Calculated properties

We ran HSE06 hybrid DFT on AlCuP2Se6 (P312) and found that its calculated minimum direct band gap is 1.89 eV.